First-principles data

PET-MAD-S 1.6 (machine-learned potential) gives the (110) surface of W2PtPd3 (space group Pmm2) (4.5 Å film) a surface formation energy of 1.99 J m-2.
HSE predicts that a (110)-oriented tetragonal RuPt8 surface (space group I4/mmm) (d_slab = 5.9 Å) has a calculated E_gap of 0.00 eV.